First-principles data

An In atom (bonded to 5 O; to 6 O without the defect; 2.62 Å from the defect) at an O vacancy (charge 0; the missing O was bonded to 1 In and 2 Ga; nearest metals Ga at 1.7 Å, Ga at 1.8 Å, In at 2.6 Å, In at 3.2 Å and Zn at 3.5 Å) in non-crystalline In–Ga–Zn oxide with [In]:[Ga]:[Zn] = 2:3:1 was studied in DFT (r2SCAN) (remark: not checked against measurements; a learned potential made the glass; with the core hole its sign may differ), where its In 1s BE shift (initial state only) vs. mean In BE of the defect-free film equals 0.35 eV and its initial-state In 1s core-level binding energy shift relative to the same atom in the defect-free structure equals 0.21 eV.

Within DFT (r2SCAN), an In atom (bonded to 6 O; 3.71 Å from the defect) at an O vacancy with two H 4.1 and 4.2 Å away (charge 0; as two H on metals; the missing O was bonded to 4 In; the metals nearest to the vacant site are In at 2.3 Å, In at 2.6 Å, In at 2.6 Å, In at 2.8 Å and Zn at 3.0 Å) in a-InZnO (In:Zn = 1:2) (remark: not checked against measurements; a learned potential made the glass; with the core hole its sign may differ) is found to have an In 1s BE shift (initial state only) vs. mean In BE of the defect-free film of 0.05 eV and an initial-state In 1s core-level binding energy shift relative to the same atom in the defect-free structure of -0.08 eV.

An In atom (bonded to 4 O and 1 H; to 5 O without the defect; 1.93 Å from the defect) at an O vacancy holding one H (charge +1; as H on metal; the missing O was bonded to 1 In and 2 Zn; nearest metals Zn at 1.9 Å, In at 1.9 Å, Zn at 2.4 Å, In at 3.4 Å and In at 3.5 Å) in a-InZnO (In:Zn = 2:1) was studied in DFT (r2SCAN) (remark: not checked against measurements; a learned potential made the glass; without the cell's charged background, about 0.2 eV higher per unit of positive charge; with the core hole its sign may differ), where its In 1s BE shift (initial state only) vs. mean In BE of the defect-free film equals 0.60 eV and its initial-state In 1s core-level binding energy shift relative to the same atom in the defect-free structure equals 0.51 eV.

An In atom (bonded to 5 O; to 6 O without the defect; 2.72 Å from the defect) at an O vacancy (charge 0; the missing O was bonded to 1 In and 3 Ga; nearest metals Ga at 1.6 Å, Ga at 1.7 Å, Ga at 2.3 Å, In at 2.7 Å and Ga at 3.2 Å) in a-InGaO (In:Ga = 1:2) was studied in DFT (r2SCAN) (remark: not checked against measurements; a learned potential made the glass; with the core hole its sign may differ), where its In 1s BE shift (initial state only) vs. mean In BE of the defect-free film equals 0.06 eV and its initial-state In 1s core-level binding energy shift relative to the same atom in the defect-free structure equals -0.02 eV.

Within DFT (r2SCAN), an In atom (bonded to 6 O; 2.69 Å from the defect) at interstitial H (charge -1; as H on metal; nearest metals Ga at 1.6 Å, In at 2.0 Å, Ga at 2.7 Å, In at 2.7 Å and Ga at 3.3 Å) in amorphous In-Ga oxide (In:Ga = 1:1) (remark: not checked against measurements; a learned potential made the glass; usually not the lowest form at this charge; without the cell's charged background, about 0.2 eV higher per unit of positive charge; with the core hole its sign may differ) is found to have an In 1s BE shift (initial state only) vs. mean In BE of the defect-free film of 0.29 eV and an initial-state In 1s core-level binding energy shift relative to the same atom in the defect-free structure of 0.09 eV.

An In atom (bonded to 5 O; 3.49 Å from the defect) at interstitial H (charge -1; as H on metal; nearest metals In at 1.7 Å, Zn at 2.2 Å, Ga at 3.0 Å, In at 3.1 Å and In at 3.5 Å) in amorphous In-Ga-Zn oxide (In:Ga:Zn = 10:1:1) was studied in DFT (r2SCAN) (remark: not checked against measurements; a learned potential made the glass; usually not the lowest form at this charge; includes a lasting rearrangement of the glass; without the cell's charged background, about 0.2 eV higher per unit of positive charge; with the core hole its sign may differ), where its In 1s BE shift (initial state only) vs. mean In BE of the defect-free film equals 0.19 eV and its initial-state In 1s core-level binding energy shift relative to the same atom in the defect-free structure equals 0.01 eV.

Within DFT (r2SCAN), an In atom (bonded to 6 O; 3.75 Å from the defect) at interstitial H (charge -1; as a hydroxyl; nearest metals Zn at 2.3 Å, Zn at 2.4 Å, Zn at 2.5 Å, Zn at 2.6 Å and In at 2.8 Å) in non-crystalline In–Ga–Zn oxide with [In]:[Ga]:[Zn] = 2:1:3 (remark: not checked against measurements; a learned potential made the glass; metals trap two of the electrons, and in HSE06 such forms are almost never as stable as charge +1; includes a lasting rearrangement of the glass; without the cell's charged background, about 0.2 eV higher per unit of positive charge; with the core hole its sign may differ) is found to have an In 1s BE shift (initial state only) vs. mean In BE of the defect-free film of -0.06 eV and an initial-state In 1s core-level binding energy shift relative to the same atom in the defect-free structure of 0.12 eV.

An In atom (bonded to 6 O; 3.60 Å from the defect) at an O vacancy holding two H (charge 0; as two H on metals; the missing O was bonded to 2 In and 2 Zn; nearest metals Zn at 2.0 Å, In at 2.1 Å, Zn at 2.5 Å, In at 2.7 Å and In at 3.4 Å) in a-InZnO (In:Zn = 1:1) was studied in DFT (r2SCAN) (remark: not checked against measurements; a learned potential made the glass; the structure isn't a minimum in HSE06; with the core hole its sign may differ), where its In 1s BE shift (initial state only) vs. mean In BE of the defect-free film equals -0.49 eV and its initial-state In 1s core-level binding energy shift relative to the same atom in the defect-free structure equals -0.21 eV.

An In atom (bonded to 5 O; 3.17 Å from the defect) at an O vacancy holding two H (charge +2; as one H on metal and a hydroxyl; the missing O was bonded to 1 In and 2 Zn; nearest metals Zn at 1.9 Å, Zn at 2.0 Å, In at 2.2 Å, Zn at 2.7 Å and Zn at 3.1 Å) in non-crystalline In–Ga–Zn oxide with [In]:[Ga]:[Zn] = 5:1:6 was studied in DFT (r2SCAN) (remark: not checked against measurements; a learned potential made the glass; without the cell's charged background, about 0.2 eV higher per unit of positive charge; with the core hole its sign may differ), where its In 1s BE shift (initial state only) vs. mean In BE of the defect-free film equals -0.17 eV and its initial-state In 1s core-level binding energy shift relative to the same atom in the defect-free structure equals 0.19 eV.

An In atom (bonded to 5 O; 2.63 Å from the defect) at interstitial H (charge -1; as a hydroxyl; nearest metals Ga at 2.3 Å, Zn at 2.4 Å, Zn at 2.5 Å, Zn at 2.6 Å and In at 2.6 Å) in a-InGaZnO4 (cooling rate 3 K/ps) was studied in DFT (r2SCAN) (remark: not checked against measurements; a learned potential made the glass; it may ionize in a larger cell; metals trap two of the electrons, and in HSE06 such forms are almost never as stable as charge +1; without the cell's charged background, about 0.2 eV higher per unit of positive charge; with the core hole its sign may differ), where its In 1s BE shift (initial state only) vs. mean In BE of the defect-free film equals -0.08 eV and its initial-state In 1s core-level binding energy shift relative to the same atom in the defect-free structure equals 0.13 eV.

Within DFT (r2SCAN), an In atom (neighbours O at 2.08, 2.13, 2.14 and 2.16 Å; H at 1.85 Å; nearest metal In at 3.26 Å; 1.85 Å from the defect) at an O vacancy holding one H (charge +1; as H on metal; the missing O was bonded to 4 In; nearest metals In at 1.9 Å, In at 2.3 Å, In at 2.6 Å, In at 2.8 Å and In at 3.3 Å) in amorphous In-Ga oxide (In:Ga = 3:1) (remark: not checked against measurements; a learned potential made the glass; without the cell's charged background, about 0.2 eV higher per unit of positive charge; with the core hole its sign may differ) is found to have an In 1s BE shift (initial state only) vs. mean In BE of the defect-free film of 0.53 eV and an initial-state In 1s core-level binding energy shift relative to the same atom in the defect-free structure of 0.47 eV.

An In atom (bonded to 5 O and 1 H; to 6 O without the defect; 1.95 Å from the defect) at an O vacancy holding two H (charge 0; as two H on metals; the missing O was bonded to 1 In and 2 Ga; nearest metals Ga at 2.1 Å, In at 2.1 Å, Ga at 2.4 Å, Ga at 3.2 Å and In at 3.7 Å) in non-crystalline In–Ga–Zn oxide with [In]:[Ga]:[Zn] = 3:2:1 was studied in DFT (r2SCAN) (remark: not checked against measurements; a learned potential made the glass; with the core hole its sign may differ), where its In 1s BE shift (initial state only) vs. mean In BE of the defect-free film equals 0.77 eV and its initial-state In 1s core-level binding energy shift relative to the same atom in the defect-free structure equals 0.43 eV.

Within DFT (r2SCAN), an In atom (bonded to 6 O; 3.75 Å from the defect) at interstitial H (charge -1; as H on metal; nearest metals In at 1.8 Å, In at 3.1 Å, In at 3.4 Å, In at 3.5 Å and In at 3.5 Å) in non-crystalline In–Ga–Zn oxide with [In]:[Ga]:[Zn] = 4:1:1 (remark: not checked against measurements; a learned potential made the glass; usually not the lowest form at this charge; without the cell's charged background, about 0.2 eV higher per unit of positive charge; with the core hole its sign may differ) is found to have an In 1s BE shift (initial state only) vs. mean In BE of the defect-free film of -0.62 eV and an initial-state In 1s core-level binding energy shift relative to the same atom in the defect-free structure of -0.06 eV.

An In atom (bonded to 5 O; to 6 O without the defect; 2.41 Å from the defect) at an O vacancy holding one H (charge +1; as H on metal; the missing O was bonded to 3 In and 1 Zn; nearest metals In at 2.0 Å, Zn at 2.0 Å, In at 2.3 Å, In at 2.4 Å and Ga at 3.2 Å) in non-crystalline In–Ga–Zn oxide with [In]:[Ga]:[Zn] = 2:1:1 was studied in DFT (r2SCAN) (remark: not checked against measurements; a learned potential made the glass; without the cell's charged background, about 0.2 eV higher per unit of positive charge; with the core hole its sign may differ), where its In 1s BE shift (initial state only) vs. mean In BE of the defect-free film equals 0.09 eV and its initial-state In 1s core-level binding energy shift relative to the same atom in the defect-free structure equals 0.46 eV.

Within DFT (r2SCAN), an In atom (bonded to 5 O; 2.71 Å from the defect) at interstitial H (charge -1; as H on metal; nearest metals Zn at 1.6 Å, In at 2.0 Å, In at 2.7 Å, Ga at 3.1 Å and In at 3.4 Å) in non-crystalline In–Ga–Zn oxide with [In]:[Ga]:[Zn] = 3:1:1 (remark: not checked against measurements; a learned potential made the glass; usually not the lowest form at this charge; without the cell's charged background, about 0.2 eV higher per unit of positive charge; with the core hole its sign may differ) is found to have an In 1s BE shift (initial state only) vs. mean In BE of the defect-free film of -0.17 eV and an initial-state In 1s core-level binding energy shift relative to the same atom in the defect-free structure of -0.06 eV.

An In atom (bonded to 6 O; 3.92 Å from the defect) at an O vacancy with one H 3.7 Å away (charge -1; as H on metal; the missing O was bonded to 3 In; the metals nearest to the vacant site are In at 1.9 Å, In at 2.0 Å, In at 2.4 Å, In at 2.7 Å and Zn at 4.0 Å) in a-InZnO (In:Zn = 5:1) was studied in DFT (r2SCAN) (remark: not checked against measurements; a learned potential made the glass; the structure isn't a minimum in HSE06; it may ionize in a larger cell; metals trap two of the electrons, and in HSE06 such forms are almost never as stable as charge +1; without the cell's charged background, about 0.2 eV higher per unit of positive charge; with the core hole its sign may differ), where its In 1s BE shift (initial state only) vs. mean In BE of the defect-free film equals -0.33 eV and its initial-state In 1s core-level binding energy shift relative to the same atom in the defect-free structure equals -0.63 eV.

Within DFT (r2SCAN), an In atom (bonded to 5 O; 2.88 Å from the defect) at interstitial H (charge -1; as H on metal; nearest metals In at 1.9 Å, In at 2.7 Å, In at 2.9 Å, In at 3.1 Å and In at 3.2 Å) in amorphous In2O3 (remark: not checked against measurements; a learned potential made the glass; usually not the lowest form at this charge; without the cell's charged background, about 0.2 eV higher per unit of positive charge; with the core hole its sign may differ) is found to have an In 1s BE shift (initial state only) vs. mean In BE of the defect-free film of -0.24 eV and an initial-state In 1s core-level binding energy shift relative to the same atom in the defect-free structure of 0.04 eV.

Within DFT (r2SCAN), an In atom (bonded to 6 O; 3.51 Å from the defect) at an O vacancy holding two H (charge 0; as two H on metals; the missing O was bonded to 3 Ga; nearest metals Ga at 2.0 Å, Ga at 2.1 Å, Ga at 2.5 Å, Ga at 3.4 Å and In at 3.5 Å) in a-InGaO (In:Ga = 1:5) (remark: not checked against measurements; a learned potential made the glass; with the core hole its sign may differ) is found to have an In 1s BE shift (initial state only) vs. mean In BE of the defect-free film of 0.17 eV and an initial-state In 1s core-level binding energy shift relative to the same atom in the defect-free structure of -0.08 eV.

An In atom (with a share of the trapped electrons; neighbours O at 2.07, 2.12 and 2.21 Å; nearest metal Ga at 2.58 Å; 1.93 Å from the defect) at an O vacancy holding one H (charge -1; as H on metal; the missing O was bonded to 2 In and 2 Ga; nearest metals In at 1.9 Å, Ga at 1.9 Å, Ga at 2.1 Å, In at 2.6 Å and Ga at 3.5 Å) in a-InGaO (In:Ga = 2:1) was studied in DFT (r2SCAN) (remark: not checked against measurements; a learned potential made the glass; metals trap two of the electrons, and in HSE06 such forms are almost never as stable as charge +1; without the cell's charged background, about 0.2 eV higher per unit of positive charge; with the core hole its sign may differ), where its In 1s BE shift (initial state only) vs. mean In BE of the defect-free film equals 0.13 eV and its initial-state In 1s core-level binding energy shift relative to the same atom in the defect-free structure equals -0.38 eV.

An In atom (bonded to 5 O; 2.71 Å from the defect) at an O vacancy (charge +2; the missing O was bonded to 1 In and 3 Zn; nearest metals Zn at 1.7 Å, Zn at 1.9 Å, Zn at 2.5 Å, In at 2.7 Å and Zn at 3.3 Å) in a-InZnO (In:Zn = 1:5) was studied in DFT (r2SCAN) (remark: not checked against measurements; a learned potential made the glass; includes a lasting rearrangement of the glass; without the cell's charged background, about 0.2 eV higher per unit of positive charge; with the core hole its sign may differ), where its In 1s BE shift (initial state only) vs. mean In BE of the defect-free film equals 0.66 eV and its initial-state In 1s core-level binding energy shift relative to the same atom in the defect-free structure equals 0.46 eV.

An In atom (bonded to 5 O; 3.74 Å from the defect) at interstitial H (charge -1; as H on metal; nearest metals Ga at 1.6 Å, Zn at 2.4 Å, Ga at 2.8 Å, Zn at 2.9 Å and Ga at 3.0 Å) in amorphous In-Ga-Zn oxide (In:Ga:Zn = 1:4:1) was studied in DFT (r2SCAN) (remark: not checked against measurements; a learned potential made the glass; usually not the lowest form at this charge; without the cell's charged background, about 0.2 eV higher per unit of positive charge; with the core hole its sign may differ), where its In 1s BE shift (initial state only) vs. mean In BE of the defect-free film equals 0.18 eV and its initial-state In 1s core-level binding energy shift relative to the same atom in the defect-free structure equals -0.05 eV.